Computed values

Q: What does r2SCAN+rVV10 give for La$_3$SnO (C2/m)?
A: The product of resistivity and electron mean free path along the least favourable axis is 80.3 ×10⁻¹⁶ Ω m².

Q: What does r2SCAN give for RhCu$_2$Au (P4/mmm)?
A: The product of resistivity and electron mean free path along the least favourable axis is 12.9 ×10⁻¹⁶ Ω m².